K3W4O12 (Im-3m) by GGA-PBEsol => lattice parameter a 7.772 angstrom, density ρ 7.389 g/cc, mean nearest-neighbour distance 2.068 angstrom, shortest O–neighbor distance in the first coordination shell 1.943 angstrom, longest O bond length in the first coordination shell 1.943 angstrom
Ga2AlBN4 (P-6m2) by rev-vdW-DF2 => lattice parameter a 3.060 angstrom, lattice constant c 13.99 angstrom, density ρ 3.414 g/cc, mean nearest-neighbour distance 1.767 angstrom
MnCu3Cs2O4 (Ibam, orthorhombic) by PBE+U => lattice parameter a 5.388 angstrom, length of lattice vector b 10.75 angstrom, lattice constant c 12.06 angstrom
FeCu5Se6 (P3m1, trigonal) by GGA-PBEsol => lattice parameter a 3.838 angstrom, lattice constant c 17.60 angstrom, density ρ 6.270 g/cc, mean nearest-neighbour distance 2.346 angstrom, shortest Se–neighbor distance in the first coordination shell 2.317 angstrom, longest Se bond length in the first coordination shell 2.447 angstrom
NiWSi (Amm2, orthorhombic) by GGA-PBEsol => lattice parameter a 7.599 angstrom, length of lattice vector b 4.798 angstrom, lattice constant c 8.018 angstrom, density ρ 12.30 g/cc, mean nearest-neighbour distance 2.412 angstrom, shortest Ni–neighbor distance in the first coordination shell 2.243 angstrom
PVO4 (Cmmm, orthorhombic), ε_biax = -2.4% in the (001) plane by GGA-PBEsol => lattice parameter a 6.016 angstrom, length of lattice vector b 6.114 angstrom, lattice constant c 2.713 angstrom, density ρ 4.856 g/cc, mean nearest-neighbour distance 1.724 angstrom, shortest O–neighbor distance in the first coordination shell 1.628 angstrom
GaIn5NAs5 (Cm, monoclinic) by GGA-PBEsol => lattice parameter a 15.29 angstrom, length of lattice vector b 4.135 angstrom, lattice constant c 9.738 angstrom, density ρ 5.781 g/cc, mean nearest-neighbour distance 2.420 angstrom, angle between the a and c axes of the conventional cell 105.5 °
BaNa4N2 (I41/amd, tetragonal), at a pressure of 4 GPa by GGA-PBE => lattice parameter a 4.440 angstrom, lattice constant c 28.72 angstrom, density ρ 3.019 g/cc, mean nearest-neighbour distance 2.380 angstrom, shortest Na–neighbor distance in the first coordination shell 2.221 angstrom, longest Na bond length in the first coordination shell 2.562 angstrom
ZnSn5O6 (Pmm2, orthorhombic) by r2SCAN+D3(BJ) => lattice parameter a 3.795 angstrom, length of lattice vector b 11.43 angstrom, lattice constant c 4.738 angstrom, density ρ 6.101 g/cc, mean nearest-neighbour distance 2.136 angstrom, shortest Zn–neighbor distance in the first coordination shell 1.978 angstrom
cubic perovskite barium metatitanate by GGA-PBE => lattice parameter a 4.016 angstrom, density ρ 5.978 g/cc, mean nearest-neighbour distance 2.174 angstrom, shortest Ti–neighbor distance in the first coordination shell 2.008 angstrom, longest Ti bond length in the first coordination shell 2.008 angstrom [measured: a = 3.98 Å (E2_1 (perovskite type)), density 6.017 g/cm³ (cubic, above 393 K)]
MnNb4As (P4/mcc, tetragonal) by GGA-PBE => lattice parameter a 6.243 angstrom, lattice constant c 5.209 angstrom
Tl2Te5 (I4/m, tetragonal) by GGA-PBEsol => lattice parameter a 7.964 angstrom, lattice constant c 7.402 angstrom, density ρ 7.404 g/cc, mean nearest-neighbour distance 2.923 angstrom